Task: estimate the DD-r²SCAN result for a B_C center in 4H-SiC (at the k site of C, total magnetic moment 1 μ_B for q = 0 and 0 μ_B for q = -1) (remark: such values missed their lab check).
Answer: spectral width of the emission at T = 0 K (e⁻ capture, initial q = 0) 0.45 eV